BiAlTe3 (space group P21/m, #11), (010) surface plane, 8.3 Å film
functional: MS0
IP: 5.30 eV